Simulation summary

## germanium nitride(110) surface (space group I-43d, no. 220)
r²SCAN results
specific surface energy: 1.95 J/m2

## Sn2Al3Nb15(01-18) surface (space group R32, no. 155)
r²SCAN results
specific surface energy: 2.12 J/m2

## Ca2Ni2O5 (space group Pbam), (100) surface
r²SCAN results
specific surface energy: 1.27 J/m2

## D8m pentavanadium trisilicide(411) surface
r²SCAN results
specific surface energy: 2.63 J/m2

## Na3SiB3O8 (space group P-4), (110) surface
r²SCAN results
specific surface energy: 1.82 J/m2

## Ca2SrBaSi2(010) surface (space group Pmn2_1, no. 31)
r²SCAN results
specific surface energy: 0.63 J/m2

## Tc3MnO8(021) surface (space group P2, no. 3)
r²SCAN results
specific surface energy: 1.47 J/m2

## BiCaNaO4(211) surface (space group Imma, no. 74)
r²SCAN results
remark: may be polar
specific surface energy: 0.97 J/m2

## SnBi2Sb2Se4(01-12) surface (space group P-3m1, no. 164)
r²SCAN+rVV10 results
specific surface energy: 0.54 J/m2

## PtSe(102) surface (space group P4_2/mmc, no. 131)
r²SCAN results
remark: may be polar
specific surface energy: 0.85 J/m2

## TlCd5O7H6F5(100) surface (space group Pm, no. 6)
r²SCAN+rVV10 results
remark: may be polar
specific surface energy: 0.83 J/m2

## Ru3Mn(20-21) surface (space group P6_3/mmc, no. 194)
r²SCAN results
specific surface energy: 2.67 J/m2